1. Si-I, complex formed by C at a substitutional site and N at a substitutional site, charge 0, spin 1/2, about C3v symmetry, nucleus: Si with 4 Si at 2.35 to 2.36 Å, 6.14 Å from the atom with the most spin, mean of 3 alike: r2SCAN on HSE06 geometries (remark: sensitive to the k-mesh) ∫(ρ↑ − ρ↓) dV over the atom's Voronoi cell 0.008 electrons